According to r2SCAN+rVV10 with HSE06 band edges, niobium at the magnesium position in Cd1 Mg3 Te4 (space group P-43m) (ordered phase of the alloy) has an E_ZPL (hole capture, initial charge 0) of 1.97 eV, a relaxation energy for hole capture in charge state 0 of 0.32 eV, an average phonon energy for hole capture in charge state 0 of 19 meV, a lower-bound estimate of the Huang–Rhys parameter S for hole trapping in charge state 0 of 17.1, a classical activation barrier to radiationless hole capture at a centre of charge 0 of 2.12 eV and a photoluminescence linewidth at 300 K for recombination of a valence-band hole with the defect in charge state 0 of 0.31 eV. According to r2SCAN+rVV10 with HSE06 band edges, interstitial platinum in arsenic(III) selenide (space group C2/m) (remark: a lower state may be missing; this method missed its lab check on levels) has an E_ZPL (hole capture, initial charge +1) of 0.70 eV. At the r2SCAN+rVV10 with HSE06 band edges level, interstitial palladium in As1 Ge1 Se1 (space group Pnna) (remark: a lower state may be missing) shows a ZPL energy for electron capture by the +1 charge state of 1.53 eV, a Franck–Condon shift for electron capture at charge +1 of 0.29 eV, a mean phonon energy Eph for capture of an electron by the +1 charge state of 11 meV, a classical nonradiative multiphonon (NMP) barrier for electron capture in charge state +1 of 1.30 eV and a FWHM at 300 K of the luminescence from electron capture by a centre of charge +1 of 0.29 eV. According to r2SCAN with HSE06 band edges, interstitial silver in Al7 N8 Sc1 (space group Cm) (ordered phase of the alloy) (remark: a lower state may be missing; not converged with the cell's size) has an E_ZPL (hole capture, initial charge -1) of 4.52 eV, a relaxation energy for hole capture in charge state -1 of 0.84 eV, an average phonon energy for hole capture in charge state -1 of 64 meV, a classical activation barrier to radiationless hole capture at a centre of charge -1 of 4.03 eV and a photoluminescence linewidth at 300 K for recombination of a valence-band hole with the defect in charge state -1 of 0.59 eV. At the r2SCAN with HSE06 band edges level, zirconium at the gallium position in Al1 As8 Ga7 (space group F-43m) (ordered-alloy host, Wyckoff position 24g, coordinated by 4 As atoms (mean bond length 2.46 Å)) (remark: this method missed its lab check on levels) shows an E_ZPL (hole capture, initial charge 0) of 1.09 eV, a relaxation energy for hole capture in charge state 0 of 0.08 eV and a photoluminescence linewidth at 300 K for recombination of a valence-band hole with the defect in charge state 0 of 0.15 eV. According to r2SCAN with HSE06 band edges, iron at the zinc position in S3 Se1 Zn4 (space group P-43m) (ordered phase of the alloy) (remark: this method missed its lab check on levels) has a ZPL energy for electron capture by the +1 charge state of 2.05 eV, a Franck–Condon shift for electron capture at charge +1 of 0.25 eV, a mean phonon energy Eph for capture of an electron by the +1 charge state of 31 meV, a HR factor S, lower limit (e⁻ capture, charge state +1) of 8.1, a classical nonradiative multiphonon (NMP) barrier for electron capture in charge state +1 of 3.22 eV and a FWHM at 300 K of the luminescence from electron capture by a centre of charge +1 of 0.28 eV. According to DD-RSH-CAM, carbon at the zinc position in Mg1 Se2 Zn1 (space group P-4m2) (ordered phase of the alloy) has an E_ZPL (hole capture, initial charge 0) of 2.22 eV, a relaxation energy for hole capture in charge state 0 of 0.91 eV, an average phonon energy for hole capture in charge state 0 of 20 meV, a lower-bound estimate of the Huang–Rhys parameter S for hole trapping in charge state 0 of 44.7, a classical activation barrier to radiationless hole capture at a centre of charge 0 of 0.48 eV and an emission peak energy for radiative hole capture in charge state 0 of 1.32 eV. At the HSE06 hybrid DFT level, boron at the arsenic position in Al2 As1 Sb1 (space group P-4m2) (ordered phase of the alloy) (remark: may be too deep) shows a ZPL energy for electron capture by the -1 charge state of 0.84 eV, a Franck–Condon shift for electron capture at charge -1 of 0.31 eV, a mean phonon energy Eph for capture of an electron by the -1 charge state of 34 meV, a HR factor S, lower limit (e⁻ capture, charge state -1) of 9.2, a classical nonradiative multiphonon (NMP) barrier for electron capture in charge state -1 of 0.23 eV and an Eem (radiative e⁻ capture, initial charge -1) of 0.54 eV. According to DD-RSH-CAM, chromium at the silicon position in silicon carbodiimide nitride (space group Aea2) (remark: this method missed its lab check on levels) has a ZPL energy for electron capture by the 0 charge state of 4.81 eV, a Franck–Condon shift for electron capture at charge 0 of 1.35 eV, a mean phonon energy Eph for capture of an electron by the 0 charge state of 108 meV, a HR factor S, lower limit (e⁻ capture, charge state 0) of 12.4, a classical nonradiative multiphonon (NMP) barrier for electron capture in charge state 0 of 2.23 eV and an Eem (radiative e⁻ capture, initial charge 0) of 3.47 eV. According to r2SCAN with HSE06 band edges, K on Nb's site in B-Nb2O5 (space group C2/c) has a ZPL energy for electron capture by the -1 charge state of 2.14 eV, a Franck–Condon shift for electron capture at charge -1 of 1.11 eV, a mean phonon energy Eph for capture of an electron by the -1 charge state of 81 meV, a HR factor S, lower limit (e⁻ capture, charge state -1) of 13.8, a classical nonradiative multiphonon (NMP) barrier for electron capture in charge state -1 of 0.24 eV and a FWHM at 300 K of the luminescence from electron capture by a centre of charge -1 of 0.74 eV. According to r2SCAN with HSE06 band edges, rhodium at the gallium position in alpha-gallia has a ZPL energy for electron capture by the +1 charge state of 2.72 eV, a Franck–Condon shift for electron capture at charge +1 of 0.73 eV, a mean phonon energy Eph for capture of an electron by the +1 charge state of 72 meV, a HR factor S, lower limit (e⁻ capture, charge state +1) of 10.2, a classical nonradiative multiphonon (NMP) barrier for electron capture in charge state +1 of 1.35 eV and a FWHM at 300 K of the luminescence from electron capture by a centre of charge +1 of 0.57 eV. According to HSE06 hybrid DFT, Na on In's site in InAlP2 (space group P-4m2) has a ZPL energy for electron capture by the -1 charge state of 1.41 eV, a Franck–Condon shift for electron capture at charge -1 of 0.20 eV, a mean phonon energy Eph for capture of an electron by the -1 charge state of 35 meV, a HR factor S, lower limit (e⁻ capture, charge state -1) of 5.6, a classical nonradiative multiphonon (NMP) barrier for electron capture in charge state -1 of 1.88 eV and an Eem (radiative e⁻ capture, initial charge -1) of 1.21 eV. According to HSE06 hybrid DFT, Cu on Ga's site in GaAl3P4 (space group P-43m) (an ordered alloy) (remark: this method missed its lab check on levels) has an E_ZPL (hole capture, initial charge -2) of 1.21 eV, a relaxation energy for hole capture in charge state -2 of 0.19 eV, an average phonon energy for hole capture in charge state -2 of 37 meV, a lower-bound estimate of the Huang–Rhys parameter S for hole trapping in charge state -2 of 5.1, a classical activation barrier to radiationless hole capture at a centre of charge -2 of 1.38 eV and an emission peak energy for radiative hole capture in charge state -2 of 1.02 eV. According to HSE06 hybrid DFT, Ir on Bi's site in Aurivillius-phase SrBi2Ta2O9 (space group Cmc21) has a ZPL energy for electron capture by the +1 charge state of 1.92 eV, a Franck–Condon shift for electron capture at charge +1 of 0.85 eV, a mean phonon energy Eph for capture of an electron by the +1 charge state of 72 meV, a HR factor S, lower limit (e⁻ capture, charge state +1) of 11.8, a classical nonradiative multiphonon (NMP) barrier for electron capture in charge state +1 of 0.33 eV and an Eem (radiative e⁻ capture, initial charge +1) of 1.07 eV. At the r2SCAN+rVV10 with HSE06 band edges level, niobium at the antimony position in Bi1 Sb1 Te3 (space group P2/m) (ordered phase of the alloy) (remark: an unsure finite-size correction; a charge may not be stable; this method missed its lab check on levels) shows an E_ZPL (hole capture, initial charge 0) of 0.32 eV, a relaxation energy for hole capture in charge state 0 of 0.13 eV, an average phonon energy for hole capture in charge state 0 of 14 meV, a lower-bound estimate of the Huang–Rhys parameter S for hole trapping in charge state 0 of 9.2 and a classical activation barrier to radiationless hole capture at a centre of charge 0 of 0.07 eV. At the HSE06 hybrid DFT level, interstitial cobalt in Mg1 Se4 Zn3 (space group P-43m) (ordered phase of the alloy) (remark: a lower state may be missing; this method missed its lab check on levels) shows a ZPL energy for electron capture by the +2 charge state of 1.88 eV, a Franck–Condon shift for electron capture at charge +2 of 0.56 eV, an Eem (radiative e⁻ capture, initial charge +2) of 1.32 eV and a FWHM at 300 K of the luminescence from electron capture by a centre of charge +2 of 0.41 eV. According to r2SCAN+rVV10 with HSE06 band edges, interstitial silicon in Al4 As1 Sb3 (space group P-43m) (ordered phase of the alloy) (remark: a lower state may be missing) has an E_ZPL (hole capture, initial charge 0) of 0.82 eV, a relaxation energy for hole capture in charge state 0 of 0.26 eV and a photoluminescence linewidth at 300 K for recombination of a valence-band hole with the defect in charge state 0 of 0.28 eV. According to HSE06 hybrid DFT, rhenium at the cadmium position in cubic cadmium telluride (remark: a charge may not be stable) has a ZPL energy for electron capture by the +2 charge state of 1.36 eV, a Franck–Condon shift for electron capture at charge +2 of 0.18 eV, a mean phonon energy Eph for capture of an electron by the +2 charge state of 16 meV, a HR factor S, lower limit (e⁻ capture, charge state +2) of 10.9, a classical nonradiative multiphonon (NMP) barrier for electron capture in charge state +2 of 1.99 eV and an Eem (radiative e⁻ capture, initial charge +2) of 1.19 eV. According to DD-RSH-CAM, interstitial palladium in rhombohedral yttrium oxyfluoride (space group R-3m) (remark: a lower state may be missing; this method missed its lab check on levels) has an E_ZPL (hole capture, initial charge 0) of 4.77 eV, a relaxation energy for hole capture in charge state 0 of 1.26 eV, an average phonon energy for hole capture in charge state 0 of 59 meV, a lower-bound estimate of the Huang–Rhys parameter S for hole trapping in charge state 0 of 21.1, a classical activation barrier to radiationless hole capture at a centre of charge 0 of 2.45 eV and an emission peak energy for radiative hole capture in charge state 0 of 3.51 eV. At the r2SCAN with HSE06 band edges level, cadmium at the silicon position in zircon (ZrSiO4) shows a ZPL energy for electron capture by the -1 charge state of 4.28 eV, a Franck–Condon shift for electron capture at charge -1 of 0.63 eV, a mean phonon energy Eph for capture of an electron by the -1 charge state of 76 meV, a HR factor S, lower limit (e⁻ capture, charge state -1) of 8.3, a classical nonradiative multiphonon (NMP) barrier for electron capture in charge state -1 of 5.34 eV and a FWHM at 300 K of the luminescence from electron capture by a centre of charge -1 of 0.54 eV. At the r2SCAN+rVV10 with HSE06 band edges level, tin at the bismuth position in alpha-bismuth triselenide (remark: this method missed its lab check on levels) shows an E_ZPL (hole capture, initial charge -1) of 0.46 eV, a relaxation energy for hole capture in charge state -1 of 0.22 eV and a classical activation barrier to radiationless hole capture at a centre of charge -1 of 0.06 eV. At the DD-RSH-CAM level, palladium at the boron position in Al7 B1 N8 (space group Cm) (ordered phase of the alloy) shows an E_ZPL (hole capture, initial charge -2) of 3.35 eV, a relaxation energy for hole capture in charge state -2 of 0.72 eV, an average phonon energy for hole capture in charge state -2 of 72 meV, a lower-bound estimate of the Huang–Rhys parameter S for hole trapping in charge state -2 of 10.0, a classical activation barrier to radiationless hole capture at a centre of charge -2 of 2.37 eV and an emission peak energy for radiative hole capture in charge state -2 of 2.62 eV. At the DD-RSH-CAM level, gadolinium at the molybdenum position in 2H-molybdenum diselenide (remark: the carriers may be the host's own; this method missed its lab check on levels) shows a ZPL energy for electron capture by the 0 charge state of 1.09 eV, a Franck–Condon shift for electron capture at charge 0 of 0.03 eV, an Eem (radiative e⁻ capture, initial charge 0) of 1.06 eV and a FWHM at 300 K of the luminescence from electron capture by a centre of charge 0 of 0.09 eV.